First-principles data

r2SCAN meta-GGA run on Li2Ba2SbBi [P-6m2] finished: hole effective mass (harmonic mean over directions) = 0.237 m_e
DFT-LDA run on C10H10Cl2HgN6O2 [P-1], under 6 GPa pressure finished: hole effective mass (harmonic mean over directions) = 1.310 m_e
DFT (PBEsol) run on rhombohedral LaGaO3 [R-3c], +5.4% shear strain between [0001] and [1-100] finished: hole effective mass (harmonic mean over directions) = 1.254 m_e, E_strain = 7.958 meV/atom, shear stress = 4.180 GPa
r2SCAN meta-GGA run on CuSnGeO5 [C2/c] (remark: doubtful) finished: hole effective mass (harmonic mean over directions) = 2.711 m_e
r2SCAN+rVV10 run on WMo3S2Te6 [Imm2], +0.5% biaxial strain in the (010) plane (remark: doubtful) finished: hole effective mass (harmonic mean over directions) = 1.289 m_e
DFT-LDA run on InBiSe2 [R3m], under uniaxial strain of +1.5% in the [1-100] direction, other dimensions fixed (remark: doubtful: the k-points may have missed a band edge, or a crossing of bands) finished: hole effective mass (harmonic mean over directions) = 0.135 m_e
rVV10 run on C12H16CdN2O8 [C2/m] (remark: doubtful) finished: hole effective mass (harmonic mean over directions) = 7.251 m_e
HLE16 run on Cs3Tl2GaO6 [C2/m], under biaxial strain of +1.5% in the (010) plane, other dimensions fixed (remark: doubtful) finished: hole effective mass (harmonic mean over directions) = 3.166 m_e
TASK run on C4H10N4Se2 [P-1], under 4 GPa pressure finished: hole effective mass (harmonic mean over directions) = 1.642 m_e
r2SCAN+D3(BJ) run on C12H10P2Te2 [P1] finished: hole effective mass (harmonic mean over directions) = 0.936 m_e
rev-vdW-DF2 run on GaSBr [Amm2] (remark: doubtful) finished: hole effective mass (harmonic mean over directions) = 0.707 m_e
vdW-DF-C09 run on Mg2In2Se3Te2 [P-3m1] finished: hole effective mass (harmonic mean over directions) = 0.309 m_e
SOGGA11 run on C6H2Br2N2O [P212121] finished: hole effective mass (harmonic mean over directions) = 6.736 m_e
HLE16 run on Pb3MgS4 [P4/mmm], +1% equibiaxial strain in (001) finished: hole effective mass (harmonic mean over directions) = 0.246 m_e
SOGGA run on C2H7N3S2 [P-1] (remark: doubtful) finished: hole effective mass (harmonic mean over directions) = 3.762 m_e
r2SCAN meta-GGA run on Al5P2As2Sb [C2] finished: hole effective mass (harmonic mean over directions) = 0.373 m_e, Hill shear modulus = 44.76 GPa, Hill-averaged Young's modulus = 112.4 GPa, isotropic Poisson ratio (VRH) = 0.256, empirically predicted hardness HV = 6.758 GPa
TPSS run on HfO3 [Cmcm] (remark: doubtful) finished: hole effective mass (harmonic mean over directions) = 3.308 m_e
r2SCAN meta-GGA run on Li5HF4 [R-3m], under biaxial strain of +4.5% in the (0001) plane, other dimensions fixed finished: hole effective mass (harmonic mean over directions) = 1.685 m_e, E_strain = 14.66 meV/atom, mean in-plane normal stress in the tension-positive convention = 6.980 GPa
DFT (PBEsol) run on LiBa2CuSb2 [P-6m2] (remark: doubtful: the gap is so narrow that the bands may be inverted) finished: hole effective mass (harmonic mean over directions) = 0.124 m_e
DFT (PBEsol) run on SrInAlF6 [P312] finished: hole effective mass (harmonic mean over directions) = 1.711 m_e, Hill shear modulus = 5.85 GPa, Hill-averaged Young's modulus = 16.56 GPa, elastic stiffness c11 = 66.31 GPa, elastic stiffness c12 = 60.35 GPa
GLLB-SC run on stishovite (silicon(IV) oxide) [P42/mnm] finished: hole effective mass (harmonic mean over directions) = 1.277 m_e
TASK run on C8H6O2 [P21/c] (remark: doubtful) finished: hole effective mass (harmonic mean over directions) = 5.241 m_e
r2SCAN meta-GGA run on Al2In6P2Sb5As [Cm] finished: hole effective mass (harmonic mean over directions) = 0.107 m_e
mBEEF run on CsRb2I3Br6 [C2/m] (remark: doubtful) finished: hole effective mass (harmonic mean over directions) = 1.711 m_e
r2SCAN+rVV10 run on SnSbSe [Pnna] finished: hole effective mass (harmonic mean over directions) = 0.501 m_e
r2SCAN meta-GGA run on K3NaNb4O12 [Im-3m], -1.2% biaxial strain in the (111) plane (remark: doubtful: the result may have an error that comes from the set-up or the analysis) finished: hole effective mass (harmonic mean over directions) = 1.505 m_e
r2SCAN meta-GGA run on LaScAl2O6 [P4/mmm] finished: hole effective mass (harmonic mean over directions) = 0.861 m_e
DFT (PBEsol) run on Au3Cu3P2S8 [P1] (remark: doubtful) finished: hole effective mass (harmonic mean over directions) = 1.437 m_e
LAK run on ZnCN2 [P63/mmc] (remark: doubtful) finished: hole effective mass (harmonic mean over directions) = 1.089 m_e
DFT (PBEsol) run on MgCd3Zn2S6 [P3m1], -2% equibiaxial strain in (11-20) finished: hole effective mass (harmonic mean over directions) = 0.497 m_e, E_strain = 5.464 meV/atom, mean in-plane normal stress in the tension-positive convention = -1.780 GPa
TASK run on Ga2Se2S [R3m] (remark: doubtful: the cells may differ in a second way, such as a distortion that only some of them made, so their differences needn't come from the stated change) finished: hole effective mass (harmonic mean over directions) = 0.781 m_e
GLLB-SC run on Cd6S2Se3Te [Pm], +1.6% uniaxial strain along [001] finished: hole effective mass (harmonic mean over directions) = 0.310 m_e